Calculated properties

Calculations on MgHfS3 [R-3, #148] with DFT (r2SCAN) yield a volume of 21 Å³ per atom. Calculations on Mg6TaO8 [Cmme, #67] with DFT (r2SCAN) yield a bulk modulus of 165 GPa. Calculations on HgS [Pnma] (temperature: 600, carriers: electrons, doping: 19) with DFT (r2SCAN) yield a mobility of electrons at 600 K by AMSET along the second-best axis of 15 cm²/(V s), a share of polar phonons in the pure crystal's scattering of electrons at 600 K of 95 %, a rate at which polar phonons scatter electrons in the pure crystal at 600 K of 303.9 per ps, a mobility with 10¹⁹ electrons per cm³ at 600 K by AMSET of 11 cm²/(V s), a conductivity with 10¹⁹ electrons per cm³ at 600 K by AMSET of 18 S/cm and a peak power factor with electrons at 600 K by AMSET along the best axis of 20.7 μW/(cm K²). With DFT (r2SCAN), we obtain for La3Mg2N4 [R-3m, #166] a volume of 16 Å³ per atom. Calculations on yttrium molybdate [R-3c, #167] with DFT (r2SCAN) yield a bulk modulus of 45 GPa. Calculations on CaNiSi2O6 clinopyroxene with r2SCAN+U yield a net moment of 0.0 μB per atom. With DFT (PBEsol), we obtain for YZnSn [P63/mmc, #194] a volume of 22 Å³ per atom. With DFT (r2SCAN), we obtain for the (31-42) surface of BaThFe6Ir2Sb24 [R-3] (no spin) (remark: may be polar) a surface energy of 1.0 J/m². Calculations on LiSc4Ru3Rh3Sb4 [P-43m, #215] with r2SCAN+rVV10 yield a density of 8.33 g/cm³, an energy above competing phases of 114 meV/atom, a cohesive energy of 5.19 eV/atom and a states at Fermi level of 0.45 per eV per atom. Calculations on CuIrO2 [R-3m, #166] (temperature: 300) with r2SCAN+U yield a lattice thermal conductivity in its best direction at 300 K by the Boltzmann equation in r2SCAN+U of 75.63 W/(m K), a mean lattice thermal conductivity with one isotope of each element at 300 K by the Boltzmann equation in r2SCAN+U of 69.74 W/(m K), a share of the heat-carrying phonons' scattering that is by four-phonon collisions at 300 K by the Boltzmann equation in r2SCAN+U of 18.6 %, a free path beyond which half of the heat is carried at 300 K by the Boltzmann equation in r2SCAN+U of 108.8 nm, a lattice thermal conductivity along a at 300 K by the Boltzmann equation in r2SCAN+U of 75.63 W/(m K) and a lattice thermal conductivity along b at 300 K by the Boltzmann equation in r2SCAN+U of 75.63 W/(m K). With hybrid DFT (HSE06), we obtain for ZnBeTe2 [I-42d, #122] a volume of 25 Å³ per atom. Calculations on praseodymium disilicate [P21/c, #14] with DFT (r2SCAN) (remark: 4f levels left out) yield a calculated band gap of 5.8 eV. With DFT (r2SCAN), we obtain for ditantalum nitride [P-3m1, #164] a volume of 13 Å³ per atom. With DFT (PBEsol), we obtain for ScFeCo4Al2 [I41/amd, #141] a bulk modulus of 183 GPa. Calculations on the Cd2B9N9(0 0 1) surface [P-1, #2] with DFT (r2SCAN) yield a work function of 3.7 eV. With DFT (r2SCAN), we obtain for Fe3Pt [Fm-3m, #225] a calculated band gap of 0.0 eV.